DFT results

Q: What does r2SCAN+D3(BJ) give for Hf₃ZrS₅Te₃ (P3m1) ((0001) plane strained biaxially by +2.4%)?
A: The unit-cell parameter a is 3.833 Å, the lattice parameter c is 24.70 Å, the crystallographic density Dx is 6.183 g cm⁻³, the mean NN distance is 2.645 Å, the minimum distance from S to its nearest neighbors is 2.545 Å and the maximum first-shell S–neighbour separation r_max is 2.584 Å.

Task: estimate the HSE06+D3 result for AlAsSiS (P3m1) (+1% biaxial strain in the (0001) plane).
Answer: unit-cell parameter a 3.664 Å, lattice parameter c 7.960 Å, crystallographic density Dx 2.907 g cm⁻³, mean NN distance 2.349 Å, minimum distance from Al to its nearest neighbors 2.322 Å and maximum first-shell Al–neighbour separation r_max 2.425 Å

In the lab, TiNiGe (NiTiSi type, Pnma) at ambient pressure shows a density of 7.11 g/cm³ (293 K, X-ray density, X-ray diffraction).
Task: estimate the r²SCAN result for TiNiGe (P6̄2m) (at 20 GPa).
Answer: unit-cell parameter a 6.013 Å, lattice parameter c 3.587 Å, crystallographic density Dx 7.949 g cm⁻³, mean NN distance 2.385 Å, minimum distance from Ni to its nearest neighbors 2.305 Å and maximum first-shell Ni–neighbour separation r_max 2.851 Å

Q: What does r²SCAN give for BeAg₂SnSe₄ (I4̄2m)?
A: The unit-cell parameter a is 5.555 Å, the lattice parameter c is 12.69 Å, the crystallographic density Dx is 5.594 g cm⁻³, the mean NN distance is 2.401 Å, the minimum distance from Sn to its nearest neighbors is 2.576 Å and the maximum first-shell Sn–neighbour separation r_max is 2.576 Å.

Task: estimate the r2SCAN+D3(BJ) result for Ta₃ReS₆Se₂ (Imm2) ((010) plane strained biaxially by -1.5%).
Answer: unit-cell parameter a 3.244 Å, lattice parameter b 25.19 Å, lattice parameter c 5.615 Å, crystallographic density Dx 7.813 g cm⁻³, mean NN distance 2.440 Å and minimum distance from Ta to its nearest neighbors 2.430 Å

Q: What does HSE give for LiICl₂ (P6₃/mmc) (at 1 GPa)?
A: The unit-cell parameter a is 3.992 Å, the lattice parameter c is 15.17 Å, the crystallographic density Dx is 3.249 g cm⁻³, the mean NN distance is 2.562 Å, the minimum distance from Li to its nearest neighbors is 2.622 Å and the maximum first-shell Li–neighbour separation r_max is 2.622 Å.

Q: What does HSE give for K2SrCd2Te4 (C2/m) (-0.8% biaxial strain in the (010) plane)?
A: The unit-cell parameter a is 17.45 Å, the lattice parameter b is 4.647 Å, the lattice parameter c is 8.662 Å, the crystallographic density Dx is 4.538 g cm⁻³, the mean NN distance is 3.057 Å and the minimum distance from Te to its nearest neighbors is 2.769 Å.

Task: estimate the r²SCAN result for TiRuPt2Si5 (P3m1) (+0.75% uniaxial strain along [0001]).
Answer: unit-cell parameter a 3.994 Å, lattice parameter c 10.39 Å, crystallographic density Dx 7.864 g cm⁻³, mean NN distance 2.463 Å, minimum distance from Pt to its nearest neighbors 2.480 Å and maximum first-shell Pt–neighbour separation r_max 2.624 Å